RPBE//rev-vdW-DF2 run on the reaction MoF6* → MoF5* + F* on Si-terminated Mo3Si(110) precovered with 5.2 I per nm², 1.35 nm² cell (remark: any barrier to entering the layer is left out) finished: saddle-point energy with respect to the gaseous reactant = -0.21 eV
DFT-r2SCAN run on amorphous In-Zn oxide (In:Zn = 1:3), O atom (bonded to 4 Zn; 2.97 Å from the defect) at an O vacancy (charge +2; the missing O was bonded to 1 In and 3 Zn; nearest metals Zn at 2.2 Å, Zn at 2.4 Å, Zn at 2.4 Å, In at 2.6 Å and Zn at 3.1 Å) (remark: not checked against measurements; a learned potential made the glass; without the cell's charged background, about 0.2 eV higher per unit of positive charge; with the core hole its sign may differ) finished: initial-state O 1s core-level binding energy shift relative to the O average in the defect-free film = 0.05 eV, initial-state O 1s core-level shift (CLS) from the same atom's binding energy in the pristine structure = 0.03 eV
HSE06 at r2SCAN's lattice run on o-HfO2 [#29], N–Sr complex (N_O–Sr_Hf), charge +1, at a 3-fold site of O, C1 symmetry, local vibrational mode: the only one (remark: its lab check passed, but had no case like this; the structure may be metastable in r2SCAN) finished: harmonic vibrational wavenumber = 998 1/cm
DD-r2SCAN run on zinc-blende GaAs [F-43m], Pd on Ga's site, net spin 3 μB at charge 0 and 2 μB at charge -1 (remark: the spin is unsure; such values missed their lab check) finished: relaxation energy in charge state 0, from the equilibrium geometry of charge state -1 = 0.14 eV, mean number of phonons emitted (Huang–Rhys factor) on relaxing in charge state 0 from the charge -1 geometry = 11, accepting-mode phonon energy ħΩ for charge state 0, along the 0/-1 configuration coordinate = 12 meV, relaxation energy in charge state -1, from the equilibrium geometry of charge state 0 = 0.14 eV, mean number of phonons emitted (Huang–Rhys factor) on relaxing in charge state -1 from the charge 0 geometry = 11, accepting-mode phonon energy ħΩ for charge state -1, along the 0/-1 configuration coordinate = 12 meV
DFT-r2SCAN run on Ti at the Σ5 (310)[001] symmetric tilt grain boundary in bcc W, 1.26 solute atoms per nm² (remark: this method missed its lab check; the solute's site lies off the boundary plane) finished: lowest segregation energy E_seg,min with respect to the most stable solute site in bulk W (negative if bound) = 0.09 eV
r2SCAN+rVV10 run on dimerized Si0.5Ge0.5(100)-(2×1) with all dimer atoms singly capped by chlorine, etch step (*Ge)GeCl3 + H(g) → *Ge• + GeHCl3(g) (H• breaking the last Ge-Ge back bond; once the site has reacted with 2 Cl2), at a site with one Ge that starts bonded to Cl at 2.17, Cl at 2.17, Cl at 2.19 and Ge at 2.57 Å, whose 2.57 Å bond breaks, 1.22 nm² cell (remark: includes the strain of a crowded layer; one random arrangement of the alloy) finished: Ge-H distance at the transition state (a bond that the reaction forms) = 2.02 Å, TS bond distance of the Ge–Ge bond cleaved in the reaction = 2.60 Å, lower bound for the imaginary wavenumber at the transition state = 277 1/cm
r2SCAN molecular dynamics run on α-cristobalite SiO2(101) with 4.9 single silanols per nm², then modified (added HCl: 0.6 per nm²), recoil ejection of H2O from the surface, kick along the outward normal to the group H2O as a whole, which has no covalent bonds to the surface and whose O lies 0.34 Å below the highest atom, 1.63 nm² cell at 0 K, one trajectory after a recoil of 0.7042 eV (remark: may be off, as the trajectory didn't conserve energy well) finished: upward displacement of the H2O after 19.3 fs = 0.52 Å, upward displacement of the H2O after 40.3 fs = 1.02 Å, upward displacement of the H2O after 65.8 fs = 1.52 Å, upward displacement of the H2O after 95.8 fs = 2.00 Å
rev-vdW-DF2 run on the reaction CH2C(O)CHCO* → CH2C(CH)O* + CO* on Pt(111) (remark: this method missed its lab check) finished: activation energy from the adsorbed reactant = 0.91 eV
ωB97X-D3(BJ) run on product complex of the gas-phase ligand exchange Ru(acac)2(CO)2 + AlCl3 → Ru(acac)Cl(CO)2 + Al(acac)Cl2, singlet; acac: acetylacetonate finished: r_Al–O (bond formed during the reaction) = 1.84 Å, Al-O MBO (bond formed on reaction) = 1.48
PBEsol on r2SCAN geometries run on an extra Si atom in amorphous Ru50Zr50, relaxed from the largest voids, mean over sites (remark: not checked against measurements; a learned potential made the glass) finished: insertion energy relative to bulk Si = -1.38 eV
DFT (LDA) run on Pca2₁ Hf0.5Zr0.5O2 with 12.5% Gd on cation sites and 6.25% F on anion sites, zero stress, one Hf14Zr14Gd4O60F4 SQS supercell, coherent switching, oxygen moving across the cation planes, Pbcm pathway (remark: not checked against measurements) finished: switching barrier E_b = 140.9 meV per formula unit, E_reversed − E_initial (dopants fixed in place) = 2.1 meV per formula unit, ½ΔP on switching, c-axis component = 64.2 μC/cm2
DFT-r2SCAN run on low-density amorphous InGaZnO4 (5.53 g/cm³), O atom (bonded to 2 In and 1 Zn; 3.45 Å from the defect) at an O vacancy with one H 3.2 Å away (charge -1; as H on metal; the missing O was bonded to 3 In and 1 Ga; the metals nearest to the vacant site are Zn at 1.4 Å, In at 1.8 Å, In at 2.3 Å, Ga at 3.0 Å and Ga at 3.5 Å) (remark: not checked against measurements; a learned potential made the glass; metals trap two of the electrons, and in HSE06 such forms are almost never as stable as charge +1; includes a lasting rearrangement of the glass; without the cell's charged background, about 0.2 eV higher per unit of positive charge; with the core hole its sign may differ) finished: initial-state O 1s core-level binding energy shift relative to the O average in the defect-free film = -0.48 eV, initial-state O 1s core-level shift (CLS) from the same atom's binding energy in the pristine structure = 0.02 eV
rev-vdW-DF2 run on the reaction Ni(iPr-amd)2* → Ni(CH3CH(CH2)NC(CH3)NCH(CH3)CH3)(iPr-amd)* + H* on Ni/Si-terminated NiSi(010) (axes b < a < c), iPr-amd: N,N'-diisopropylacetamidinate (remark: this method missed its lab check; the surface itself rearranges) finished: activation energy from the adsorbed reactant = 1.15 eV, saddle-point energy with respect to the gaseous reactant = -2.51 eV
r2SCAN on r2SCAN+rVV10 geometries run on self-supporting (101)-cut sheet of tetragonal anatase (I41/amd) TiO2 made up of 6 layers of cations, 2×1 cell, bare, 1 Ba and 1 V_O per 39 Å² cell with Ba substituted for Ti, dopants in the middle layers (remark: not checked against measurements) finished: solution energy (taking up rock-salt BaO and giving off rutile TiO2) = 0.885 eV per Ba, size of the change in the vacuum-level discontinuity caused by doping = 0.43 eV
r2SCAN ΔSCF on r2SCAN+rVV10 geometries run on OH-terminated m-ZrO2(-111) (4.5 bridging OH nm⁻²), Zr atom (bonded to 4 N, and to 2 O of the surface) of intact adsorbed Zr(NEtMe)4, surface coverage 0.75 nm⁻² (remark: its lab check passed, but had no case like this; its calibration, in a metal, may not carry over; a bond of the surface opens; less sure for a transition metal in a compound) finished: BE(Zr 3d5/2) relative to E_vac of the surface prior to adsorption (single-line experimental calibration) = 185.73 eV
r2SCAN+rVV10 with HSE06 band edges run on stibnite S3Sb2, Sn substitutional on Sb (Sn_Sb), 4c Wyckoff site, 5 S neighbors, mean distance 2.70 Å (remark: such peaks were too low in GaN; this method missed its lab check on levels) finished: emission peak energy for radiative electron capture in charge state 0 = 0.80 eV
ωB97M-V/SMD//B3LYP-D4 with no outer waters run on the aqueous conversion of [Ce(C2H4NO2)2(OH)(H2O)3] (dodecahedral, doublet, ligand bound by 2 amine N and 2 carboxyl O) to [Ce(C2H4NO2)2(OH)(H2O)3] (pentagonal bipyramidal, doublet, ligand bound by 1 amine N and 2 carboxyl O), ligand, in any protonation state: glycinate (remark: not checked against measurements) finished: standard Gibbs energy difference (products − reactants) at 25 °C = 1.4 kJ mol⁻¹
r2SCAN-D4/SMD//B3LYP-D4 with 12 explicit outer waters run on formation of dissolved [VO(SO4)(H2O)4] from [VO(H2O)5]²⁺ and SO4²⁻ in water with release of H2O, ligand, in any protonation state: sulfate (remark: the same calculation in ωB97M-V/SMD missed its lab check; the method's mean absolute error on like measurements is 2.9 log units; a structure keeps a stray imaginary mode) finished: log10 of the stability constant at 25 °C = 4.2
DFT-HSE06 run on MgO, B–Ti complex (B_Mg–Ti_Mg), charge +2, spin 1/2, about C1 symmetry, nucleus: O with 1 Ti at 1.97 Å and 4 Mg at 2.03 to 2.12 Å, 1.97 Å from the atom with the most spin finished: smallest-magnitude principal value of the ¹⁷O hyperfine tensor = 1.21 MHz, oxygen-17 hyperfine interaction tensor eigenvalue with the middle absolute value = 3.31 MHz, principal component of A(¹⁷O) with the largest absolute value = 4.77 MHz, core spin-polarisation contribution to A_iso(¹⁷O) = -1.20 MHz
r2SCAN on r2SCAN+rVV10 geometries run on amorphous WO3, reaction W-O + HCl → W-Cl + H-O of one molecule with one W-O bond, at one 1.7 Å bond picked for a low transition state, with the attacked W bonded to 5 O, and the leaving O to 1 W (remark: the same calculation in r2SCAN+rVV10 missed its lab check on reaction energies; a learned potential made the glass; other bonds change too; its cells are open ones, with large voids; the search is unsure in glasses with a metal; the attacked bond doesn't fully break) finished: reaction energy relative to the gas-phase molecule and the pristine glass (negative = exothermic) = -0.83 eV
r2SCAN+rVV10 run on single Ru adatom on a coherently strained Zn bilayer on a substrate of Cu(100) (remark: a lower site may have been missed; probably depends on the cell's size; the added element's arrangement is assumed) finished: shortest interatomic distance to Zn at the top of the lowest hopping barrier = 2.46 Å, adatom height at the transition state of the easiest hop, relative to the clean surface's outermost atom = 1.35 Å, Bader charge at the transition state for the most favourable hop = -0.24 e, abs(m_s) of the adatom from Hirshfeld partitioning, saddle point of the lowest-barrier hop = 1.90 Bohr magnetons
PBEsol on HSE06 geometries run on rutile O2Sn, Ga–In complex (Ga_Sn–In_Sn), charge -1, spin 1/2, about Cs symmetry, nucleus: Sn with 6 O at 2.06 to 2.08 Å, 4.79 Å from the atom with the most spin, mean of 2 alike finished: ∫(ρ↑ − ρ↓) dV over the atom's Voronoi cell = 0.000 electrons
optB88-vdW//rev-vdW-DF2 run on surface decomposition of CHCHCH* to CHCHC* + H* on the Si termination of Mo5Si3(110) (remark: the same calculation in rev-vdW-DF2 missed its lab check; the barrier may be too low, as DFT didn't follow the whole path; the barrier may be far too high, as the path may not begin at the reactant's lowest pose) finished: activation energy from the adsorbed reactant = 1.17 eV
PBEsol on HSE06 geometries run on A-type La2O3, Zr–vacancy complex (Zr_La–Vac_O), charge +2, spin 1/2, on the O site with 4 La at a mean 2.39 Å, about C3v symmetry, nucleus: La with 7 O at 2.37 to 2.72 Å, 3.92 Å from the atom with the most spin, mean of 3 alike (remark: hardly checked against measurements for such a metal; the orbital term is left out, and may be large; the isotropic part lacks core polarization) finished: ¹³⁹La isotropic hyperfine coupling constant = 27.4 MHz, lanthanum-139 axial hyperfine parameter b (with A∥ = a + 2b) = 0.29 MHz
HSE06 on r2SCAN geometries run on germanium-doped cubic BN (space group F-43m), 3.12% N-site substitution, 2.7×10²¹ cm⁻³, periodically repeated neutral impurity with 3m point symmetry, at the pure host's r2SCAN lattice constants, SOC not included (remark: not checked against measurements; another form is close in energy, and other methods may prefer it) finished: calculated average energy above E_V of the second-lowest minority-spin defect band in the gap = 3.75 eV, calculated bottom of the second-lowest minority-spin impurity band in the gap above the valence band edge = 3.59 eV, calculated E_top − E_VBM of the second-lowest minority-spin impurity band in the gap = 4.04 eV, filling of the second-lowest minority-spin impurity band in the gap = 0.0 %, Ge character of the second-lowest minority-spin in-gap impurity band = 36 %, 2nd-lowest minority-spin in-gap IB weight on Ge's neighbors = 30 %
r2SCAN+rVV10 run on Si(100)-(2×1):H,OH with one of each on every dimer and all OH along the same edge of the row, O atom (in a molecule with no bond to the surface; bonded to C; accepting an H bond from O) of intact adsorbed CF3COOH, surface coverage 0.85 nm⁻² (remark: the surface is metastable, as it has a lower form; at best metastable, as a reacted form is lower) finished: internuclear distance of the oxygen-carbon bond = 1.21 Å, length of the hydrogen bond accepted from oxygen, measured between H and the acceptor = 1.81 Å, height above the topmost non-hydrogen atom of the adsorbate-free surface = 0.3 Å
r2SCAN+rVV10 run on Mg/W co-substituted HfO2 (monoclinic, P21/c) with cation fractions of 3.12% and 3.12%, respectively, unstressed, disorder represented by a single Hf30MgWO64 quasirandom cell finished: average clamped static dielectric constant = 17.8, smallest principal static relative permittivity, strain-clamped = 14.5, intermediate principal static dielectric constant at constant strain = 18.6, highest principal component of the static clamped-strain permittivity = 20.3
r2SCAN with semicore states run on amorphous indium-zinc oxide (1:5 In:Zn), Zn atom (bonded to 4 O at 1.92 to 2.04 Å), quenched sample no. 5, free of defects (remark: such values missed their lab check; a learned potential made the glass) finished: C_Q(⁶⁷Zn) = 24.2 MHz
r2SCAN molecular dynamics run on initially clean Al(111) surface with F at a coverage of 10.9 × 10¹⁴ cm⁻², recoil ejection of AlF from the surface, 8.323 eV kick of the AlF group as a whole away from the surface along its normal, attached through 4 Al-F bonds, Al 1.55 Å below the topmost atom, 0.83 nm² cell at 0 K, one trajectory, fragment = kicked atoms with any co-departing ligands, minus dropped ones finished: rise of the departing fragment at 152.04 fs = 3.53 Å, rise of the departing fragment at 194.54 fs = 4.03 Å
G0W0@ωB97X-D3(BJ)//ωB97X-D3(BJ) run on gaseous FSO3H, name: fluorosulfonic acid finished: binding energy of the occupied level numbered 7 from the HOMO, degenerate sets counted once = 17.1 eV, binding energy of the occupied level numbered 8 from the HOMO, degenerate sets counted once = 18.0 eV, binding energy of the occupied level numbered 9 from the HOMO, degenerate sets counted once = 18.9 eV
HSE06 on r2SCAN geometries run on amorphous mixed oxide of indium, gallium and zinc in the atomic proportions 1:3:6, O atom (bonded to 1 In and 3 Zn; 3.47 Å from the defect) at an O vacancy holding one H (charge +1; as H on metal; the missing O was bonded to 1 Ga and 3 Zn; nearest metals Zn at 1.7 Å, Zn at 2.1 Å, Ga at 2.7 Å, Zn at 2.7 Å and Ga at 3.5 Å) (remark: such values missed their lab check; a learned potential made the glass) finished: C_Q(¹⁷O) = -0.98 MHz
PBEsol on rescaled r2SCAN geometries run on ZrB2 [P6/mmm], interstitial O, another low site, O next to 1 B, 1.29 Å from the nearest ideal B site (remark: not checked against measurements) finished: energy above the r2SCAN ground-state configuration (O coordinated by 2 B, ZPE not included) = 0.08 eV